We ran evGW0@PBEsol on Si2N2O in Cmc21 (under biaxial strain of -0.8% in the (100) plane) and found that its computed E_g (direct) is 7.347 eV.
When CuCo4Zr5 in P4/mmm is calculated with HSE06 hybrid DFT, the E_f is 0.02 eV/atom.
When CrV7 in I4/mmm is calculated with r2SCAN meta-GGA, the N(E) within ~0.2 eV of E_F is 1.533 states/eV per atom.
We ran LDA+U on wurtz-stannite CdCu2SiSe4 (ε_[100] = +2%, uniaxial) and found that its computed E_g (direct) is 0.587 eV.
We ran HSE06 hybrid DFT on Rh2ZnO4 in Fd-3m and found that its computed E_g (direct) is 2.905 eV. Experimentally, it has a band gap of 2.2 eV (spinel, approximate value).
We ran r2SCAN+SOC on Sn3MgS2Se2 in R3m and found that its N(E) within ~0.2 eV of E_F is 0.026 states/eV per atom.
When TaZrSi in P4/nmm is calculated with DFT (PBEsol), the N(E) within ~0.4 eV of E_F is 0.486 states/eV per atom and the max. Γ phonon freq. (computed cell) is 358.2 cm⁻¹.
When Sr2TaNO3 in Cmcm (-2.4% biaxial strain in the (010) plane) is calculated with DFT (PBEsol), the mean biaxial stress (tension positive) is -6.801 GPa.
When Pt2MgCaO6 in R3 is calculated with DFT (PBEsol), the mean atomic volume is 11.2 A^3/atom.
When hexagonal Ni2P is calculated with r2SCAN meta-GGA, the N(E) within ~0.2 eV of E_F is 0.577 states/eV per atom.
When PtSeTe in C2/m (shear strain of +1.5% between the [010] and [001] directions) is calculated with r2SCAN+D3(BJ) (remark: without LO-TO splitting), the highest-frequency Γ mode without LO–TO splitting is 214 cm⁻¹.
When Bi2CsF7 in Cmmm (ε_[001] = +0.75%, uniaxial) is calculated with HSE06 hybrid DFT, the lowest optical-branch frequency at the BZ center (negative for an imaginary mode) is -97.14 cm⁻¹.
We ran r2SCAN meta-GGA on Nb3Ti2N5 in P-6m2 and found that its N(E) within ~0.2 eV of E_F is 0.207 states/eV per atom, its spin polarization near the Fermi level is -38.00 % and its highest spin moment of any atom is 0.583 Bohr magnetons.
When Zr3Pd4P4 in I-42m is calculated with HSE06 hybrid DFT, the computed band gap is 0.00 eV.
We ran r2SCAN+D3(BJ)-ATM on FrScO2 in P63/mmc and found that its static relative permittivity is 30.3.
When PNO in I212121 (-2% biaxial strain in the (010) plane) is calculated with HSEsol, the computed E_g (direct) is 7.121 eV.
When SrAu2CuSn in I-4m2 is calculated with PET-MAD-S 1.6 (machine-learned potential) (remark: without LO-TO splitting), the highest-frequency Γ mode without LO–TO splitting is 147 cm⁻¹.
We ran r2SCAN meta-GGA on ZnNaTeH in R-3m and found that its E_f is -0.55 eV/atom.
We ran PET-OMAD-S (machine-learned potential) on Al4AgCa in F-43m and found that its mean atomic volume is 19.3 A^3/atom.
When Re4S5Se3 in P3m1 (cell parameters taken from W4S5Se3) is calculated with DFT-LDA, the net spin moment is 0.00 μB/atom.
When Ga2Mg in R-3m is calculated with DFT-LDA, the lowest optical-branch frequency at the BZ center (negative for an imaginary mode) is 139.4 cm⁻¹.
We ran MACE-MPA-0 (machine-learned potential) on Mg4BeSe5 in I-4 and found that its Hill shear modulus is 22.69 GPa, its Hill Young's modulus E_H is 59.49 GPa, its single-crystal elastic constant C11 is 78.29 GPa, its single-crystal elastic constant C12 is 36.88 GPa, its single-crystal elastic constant C13 is 42.65 GPa and its single-crystal elastic constant C33 is 71.69 GPa.
When MgCa2O3 in P-3m1 is calculated with DFT (PBEsol), the computed band gap is 3.95 eV.
We ran vdW-DF3-opt2 on Al6P2AsSb3 in P3m1 (under biaxial strain of +1.5% in the (11-20) plane) and found that its mean atomic volume is 25.9 A^3/atom.
We ran HSE03 on CuBrCl in P21/m (on the lattice of AgBrCl) and found that its net spin moment is 0.33 μB/atom.
We ran GW (G0W0 from r2SCAN) on In2Al3As2Sb3 in R3m (-1.5% biaxial strain in the (0001) plane) and found that its computed band gap is 1.21 eV.
When AlReSi in P4/nmm is calculated with WC (remark: doubtful: it includes the strain energy of another functional's geometry), the E_f is -0.50 eV/atom.
We ran HSE06 hybrid DFT on Bi2YLa in R-3m (under biaxial strain of -1% in the (10-10) plane) and found that its N(E) within ~0.2 eV of E_F is 0.100 states/eV per atom, its strain energy is 2.087 meV per atom and its mean biaxial stress (tension positive) is -0.982 GPa.
When L12 Pd3V ((111) plane strained biaxially by +2.4%, remaining dimensions unchanged) is calculated with r2SCAN meta-GGA (remark: not the ground state; without LO-TO splitting), the highest-frequency Γ mode without LO–TO splitting is 194 cm⁻¹.
When InZn3LaCa in P3m1 is calculated with DFT (PBEsol), the single-crystal elastic constant C33 is 53.99 GPa, the single-crystal elastic constant C44 is 27.60 GPa, the polycrystalline Poisson's ratio ν (Hill average) is 0.274, the longitudinal sound velocity v_l (polycrystalline) is 3.763 km/s, the isotropic aggregate V_S is 2.100 km/s and the θ_D from the mean sound velocity is 244.9 K.
When Pb2BiSbSe5 in Cm is calculated with r2SCAN meta-GGA, the mean atomic volume is 31.1 A^3/atom.
We ran DFT (PBEsol) on GaPdSrBa in R3m and found that its mean atomic volume is 34.8 A^3/atom.